1. bilayer of GaSe-type GaInSe2 (Se-Ga-In-Se from the bottom) on ZrSe2 in AbC BccB stacking, bottom-up stacking notation, uppercase anions, strained into a commensurate 1×1 cell: HSE06 on r2SCAN+rVV10 geometries (remark: not checked against measurements) computed band-gap energy 1.24 eV
2. rhombohedral BaTiO<sub>3</sub> (R3m, No. 160), ruthenium-for-titanium substitution: DD-RSH-CAM distance between Ru and its nearest neighbor O in the +3 charge state 1.84 angstrom, off-center displacement of Ru (charge state +3) 0.12 angstrom, distance between Ru and its nearest neighbor O in the +2 charge state 1.86 angstrom, off-center displacement of Ru (charge state +2) 0.23 angstrom, distance between Ru and its nearest neighbor O in the +1 charge state 1.87 angstrom, off-center displacement of Ru (charge state +1) 0.16 angstrom
3. ZB GaN containing 25% beryllium and 25% hafnium (cation basis), σ = 0, single SQS configuration, Ga<sub>24</sub>Be<sub>12</sub>Hf<sub>12</sub>N<sub>48</sub>: PBEsol (remark: not checked against measurements) energy difference from the wurtzite phase, E − E<sub>wurtzite</sub> 67.9 meV per formula unit
4. the reaction WO2Cl2* → WO2Cl* + Cl* on Si-terminated tetragonal WSi2(112) precovered with 8.0 Cl per nm², 1.24 nm² cell: harmonic transition-state theory on optB88-vdW//rev-vdW-DF2 (remark: the same calculation in rev-vdW-DF2 missed its lab check on clean surfaces' barriers; the surface itself rearranges; the layer rearranges into a higher form than its reference, and a lower one may exist; an adsorbed state may be short-lived; the layer has a lower arrangement that the search missed; the saddle has no imaginary mode on a rigid slab; may include a further rebuilding of the surface; may be too fast, as any rise to the separated fragments isn't counted) log10(k<sub>f</sub>/s⁻¹) at 200 °C 11.2, log10(k<sub>f</sub>/s⁻¹) at 300 °C 11.4, log10(k<sub>f</sub>/s⁻¹) at 400 °C 11.6